Simulation summary

crystal; space group; functional; energy of formation [eV/atom]
Mg7FeRh3Cu3; P63/mmc; GGA-PBE; -0.04